First-principles data

| compound | symmetry | system | method | shortest distance from Cu to the nearest Cu [Å] | shortest distance from Cu to the nearest Al [Å] | shortest distance from Al to the nearest Al [Å] |
|---|---|---|---|---|---|---|
| CuAl | C2/m, no. 12 | random substitution of copper by aluminum, c = 3.0/100 per lattice site, or 6% relative to Cu sites only | PBEsol | 2.50 | 2.34 | 2.52 |